First-principles data

[LAK] OsP4 (space group C222_1): mean electron effective mass = 0.36 electron masses
[r²SCAN] HgCd4Se2Te3 (space group R3m): mean electron effective mass = 0.06 electron masses
[HSE06+D3(BJ)] InZn3GaSe6 (space group R3m): mean electron effective mass = 0.13 electron masses
[r²SCAN+rVV10] MgTl2SnS4 (space group I-42m): mean electron effective mass = 0.35 electron masses
[GGA-PBEsol] Mg2PdO4 (space group Cmmm) (remark: doubtful): mean electron effective mass = 0.74 electron masses
[r²SCAN+D3(BJ)] Be2Ge2PBiAs2 (space group C2): mean electron effective mass = 0.35 electron masses
[PBEsol+U] BaVBiO6 (space group P312): mean electron effective mass = 0.51 electron masses
[r²SCAN+rVV10] LuLaN2 (space group R-3m): mean electron effective mass = 0.18 electron masses
[r²SCAN+SOC] Th4N4BrF3 (space group I4mm): mean electron effective mass = 0.95 electron masses
[r²SCAN] Zr2Pt2GeSn (space group R3m): mean electron effective mass = 0.96 electron masses
[HSE06] HgGa2Se2 (space group R-3m) (remark: doubtful: it relaxed to a cell whose proportions differ from the given one's by over 8%): mean electron effective mass = 0.18 electron masses
[GGA-PBEsol] Mg4SnSSe4 (space group R3m): mean electron effective mass = 0.28 electron masses
[HISS] In3Al3NP5 (space group P3m1): mean electron effective mass = 0.21 electron masses
[r²SCAN] Zn2BiSbO6 (space group R-3): mean electron effective mass = 0.35 electron masses
[GAM] Pb2CdSeSTe (space group Cm) (remark: doubtful: it relaxed to a cell whose proportions differ from the given one's by over 8%): mean electron effective mass = 0.31 electron masses
[GGA-PBEsol] CdAlSbSe (space group R3m): mean electron effective mass = 0.07 electron masses
[HSE06+D3(BJ)] AuNO2F6 (space group P2/m) (remark: doubtful): mean electron effective mass = 2.03 electron masses
[r²SCAN+rVV10] Mg4ZnS5 (space group I-4m2): mean electron effective mass = 0.26 electron masses
[SCAN+rVV10] Be2SiGeP3Sb (space group P1): mean electron effective mass = 0.28 electron masses
[r²SCAN+rVV10] Mg2PbSiPAs3 (space group P1): mean electron effective mass = 0.32 electron masses
[GGA-PBEsol] Rb2CrH5 (space group P4/mmm) (remark: not the ground state; doubtful): mean electron effective mass = 0.67 electron masses
[GGA-PBEsol] Ba2OsBiO6 (space group R-3) (remark: not the ground state; doubtful: the gap is so narrow that the bands may be inverted): mean electron effective mass = 0.48 electron masses
[PBEsol+SOC] BeZn3SeTe3 (space group Pmm2): mean electron effective mass = 0.13 electron masses
[r²SCAN] Ge5S2Se2Te (space group R3m) (remark: doubtful: it relaxed to a cell whose proportions differ from the given one's by over 8%): mean electron effective mass = 0.26 electron masses
[r²SCAN-L] BeZn3Hg2S5Se (space group Cm): mean electron effective mass = 0.15 electron masses
[GGA-PBEsol] CsRbLi2Te2 (space group P4mm): mean electron effective mass = 0.24 electron masses
[GGA-PBEsol] K2YbCl4 (space group I4/mmm): mean electron effective mass = 0.43 electron masses
[r²SCAN] RbAgI2O6 (space group Pm): mean electron effective mass = 0.48 electron masses
[r²SCAN] La3NOS2 (space group C2/m): mean electron effective mass = 1.02 electron masses
[mTASK] GeSSe (space group I2_12_12_1): mean electron effective mass = 0.89 electron masses
[GGA-PBEsol] MgPbSSe (space group R3m): mean electron effective mass = 0.27 electron masses
[r²SCAN] AlB2N2P (space group I-4m2): mean electron effective mass = 0.35 electron masses